Calculated properties

the CuScO$_2$(10$\bar{1}$0)/SnSe$_2$(0001) interface was studied in r²SCAN+rVV10, where its separation work equals 0.42 J m-2, its shortest distance across the interface equals 3.05 Å and its interfacial dipole shift equals -0.55 eV.